Simulation summary

| compound | system | functional | remark | result |
|---|---|---|---|---|
| an O vacancy with added 2 H near the interface of amorphous Al2O3 on amorphous InGaZnO4 | 1.6 Å into the amorphous InGaZnO4 from interface 2 | HSE06 | one site in one model; includes a wider rearrangement of the stack; a lower structure may be missing; the passivant doesn't stay bonded at the defect; a nearby site is lower; a lower state of another sort isn't counted; an unsure charge correction; not checked against measurements | binding energy of 2 H relative to free atoms (positive = bound), with the Fermi level at the valence band maximum of amorphous InGaZnO<sub>4</sub> 9.96 eV; E<sub>bind</sub>(2 H) referenced to free atoms, positive for binding, at E<sub>F</sub> = midgap of a-InGaZnO<sub>4</sub> 7.33 eV |
| O vacancy with 2 added H near the a-SiO<sub>2</sub>/a-InGaZnO<sub>4</sub> interface (model 2) | 3.2 Å deep in a-InGaZnO<sub>4</sub>, measured from interface 1 | r2SCAN | one site in one model; a nearby site is lower; a lower state of another sort isn't counted; a lower structure may be missing; the passivant doesn't stay bonded at the defect; not checked against measurements | passivation energy gain relative to 2 free H atoms (positive = bound), for charge +2 both with and without the added atoms 6.26 eV |